Calculated properties

bare Co(0001), ordered monolayer of the sulfonic acid C4H10O3S (R-SO3H → RSO3* + ½ H2, R = butyl), 3.81 molecules per nm², 1 per cell by optB88-vdW on rev-vdW-DF2 geometries (remark: not checked against measurements; uncertain by about 0.2 μB) -> spin moment change Δms of the FM slab on coating 0.0 μB per molecule
bare Ni(111) surface, ordered monolayer of the thiol C2H6S (R-SH → RS* + ½ H2, R = ethyl), 5.5 × 10¹⁴ molecules/cm², 2 per cell by optB88-vdW on rev-vdW-DF2 geometries (remark: not checked against measurements; uncertain by about 0.2 μB) -> spin moment change Δms of the FM slab on coating -0.3 μB per molecule